Computed values

clean m-HfO2(001), surface Hf atom (bonded to 6 O, and to O of the adsorbate; 1.2 Å below the adsorbate-free surface's top heavy atom) beside intact adsorbed CO2, coverage 0.95 per nm² by r2SCAN ΔSCF on r2SCAN+rVV10 geometries (remark: its lab check passed, but had no case like this; the surface is metastable, as it has a lower form; less sure for a transition metal in a compound) -> ΔE_B(Hf 4f7/2) relative to the substrate line 0.32 eV, Hf 4f7/2 XPS shift due to initial-state effects, measured from the substrate's own peak 0.15 eV, Hf 4f7/2 XPS shift due to final-state effects, measured from the substrate's own peak 0.17 eV